Li6CoCl8 in Fm-3m, No. 225; a test of r²SCAN's magnetic order (no splitting calculated); average altermagnetic spin splitting (HSE06) 0.000 eV